{"formula": "perovskite NaMnF3", "xc": "r2SCAN+D4", "polycrystalline shear modulus G [GPa]": 28.5, "effective isotropic Young modulus Y [GPa]": 74.9, "isotropic Poisson's ratio": 0.316, "elastic constant C11 [GPa]": 128, "elastic constant C12 [GPa]": 45.4, "elastic constant C13 [GPa]": 56.7}